{"compound": "CoNi2Mn", "space_group": "R-3m", "method": "r2SCAN meta-GGA", "atomic volume [Å³ per atom]": 11}
{"compound": "GeO₂SiSr₆", "space_group": "Imm2, No. 44", "system": "at 1.5 GPa", "method": "revPBE0", "atomic volume [Å³ per atom]": 25}
{"compound": "Cd₄Mg₂SSe₄Te", "space_group": "C2/m, No. 12", "system": "-0.75% (001) biaxial strain", "method": "r2SCAN meta-GGA", "atomic volume [Å³ per atom]": 22}
{"compound": "cerium iron silicide (CeFe₂Si₂)", "space_group": "I4/mmm, No. 139", "method": "r2SCAN meta-GGA", "atomic volume [Å³ per atom]": 15}